PBE run on Ti6GaSb (P-6m2), at 5 GPa finished: density of states within about 0.2 eV of the Fermi level = 0.995 states/eV per atom
r2SCAN run on Re2AgGa (P4/mmm), at 2 GPa finished: density of states within about 0.2 eV of the Fermi level = 0.835 states/eV per atom, mean Fermi velocity = 4.575 10⁵ m/s
PBE run on Ag2NiSn (Pmmn), at 20 GPa finished: density of states within about 0.2 eV of the Fermi level = 0.394 states/eV per atom
PBE+D3(BJ) run on Cd2Au2O5 (P-3m1) finished: density of states within about 0.2 eV of the Fermi level = 0.566 states/eV per atom
PBEsol run on TiNbO4 (I-4m2) finished: density of states within about 0.2 eV of the Fermi level = 0.583 states/eV per atom, spin polarisation near the Fermi level = 51.33 %, largest spin moment on one atom = 0.290 μB
PBEsol run on CoPtPAs (Pmm2), cell parameters taken from CoNiPAs finished: density of states within about 0.2 eV of the Fermi level = 0.488 states/eV per atom
PBE+D3 run on BaHg (Pm-3m), cell parameters taken from SrHg finished: density of states within about 0.2 eV of the Fermi level = 0.631 states/eV per atom, mean Fermi velocity = 7.433 10⁵ m/s
PBE run on RuZrTiN3 (P3m1), cell parameters taken from HfZrTiN3 finished: density of states within about 0.2 eV of the Fermi level = 0.486 states/eV per atom
LDA run on Co2NiCu2Al5 (P4mm), under biaxial strain of +1.5% in the (001) plane finished: density of states within about 0.2 eV of the Fermi level = 0.426 states/eV per atom, largest spin moment on one atom = 0.326 μB
PBEsol run on CsHf2P2 (I4/mmm) finished: density of states within about 0.2 eV of the Fermi level = 0.485 states/eV per atom
SCAN run on MoMnP2 (P-3m1), cell parameters taken from CrMnP2 finished: density of states within about 0.2 eV of the Fermi level = 0.424 states/eV per atom, mean Fermi velocity = 4.615 10⁵ m/s, spin polarisation near the Fermi level = 1.97 %, largest spin moment on one atom = 1.924 μB
PBEsol run on GeZr3C3Sn (P3m1), at 6 GPa finished: density of states within about 0.2 eV of the Fermi level = 0.145 states/eV per atom
PBEsol run on B2 MgPd, under uniaxial strain of +1% in the [001] direction finished: density of states within about 0.2 eV of the Fermi level = 0.422 states/eV per atom, energy relative to the unstrained cell = -0.273 meV/atom, uniaxial stress, positive in tension = -0.928 GPa
PBE run on ZrMoN2 (P-6m2) finished: density of states within about 0.2 eV of the Fermi level = 0.405 states/eV per atom, mean Fermi velocity = 4.614 10⁵ m/s
PBE+U run on TePF (P-6m2) finished: density of states within about 0.2 eV of the Fermi level = 0.414 states/eV per atom
PBEsol run on Ge2PbC3, sheet, +2.4% biaxial strain in its plane finished: density of states within about 0.2 eV of the Fermi level = 0.157 states/eV per atom, energy relative to the unstrained cell = 15.56 meV/atom, mean in-plane stress, positive in tension = 7.953 N/m
PBE run on CrCoSeTe, sheet (remark: doubtful) finished: density of states within about 0.2 eV of the Fermi level = 0.477 states/eV per atom, spin polarisation near the Fermi level = 67.91 %, largest spin moment on one atom = 2.550 μB
RPBE run on CeZr (R-3m) finished: density of states within about 0.2 eV of the Fermi level = 2.284 states/eV per atom, mean Fermi velocity = 2.776 10⁵ m/s
PBE+SOC run on LaCu2 (P6/mmm), at 1 GPa finished: density of states within about 0.2 eV of the Fermi level = 0.650 states/eV per atom, mean Fermi velocity = 5.135 10⁵ m/s
PBEsol run on Sc2Nb2CN3 (R-3m), under biaxial strain of -2% in the (0001) plane finished: density of states within about 0.2 eV of the Fermi level = 0.352 states/eV per atom, energy relative to the unstrained cell = 14.79 meV/atom, mean in-plane stress, positive in tension = -10.48 GPa
LDA run on L12-ordered Cu3Ag, under biaxial strain of +2% in the (001) plane, other dimensions fixed finished: density of states within about 0.2 eV of the Fermi level = 0.287 states/eV per atom
PBEsol run on TaSiC2 (P3m1), under biaxial strain of +0.75% in the (0001) plane finished: density of states within about 0.2 eV of the Fermi level = 0.209 states/eV per atom
PW91 run on ordered PtGe0.5Si0.5 (P4/mmm), at 2 GPa finished: density of states within about 0.2 eV of the Fermi level = 0.502 states/eV per atom, mean Fermi velocity = 6.467 10⁵ m/s
PBEsol run on Mo2CoNiSi2 (R-3m) finished: density of states within about 0.2 eV of the Fermi level = 0.672 states/eV per atom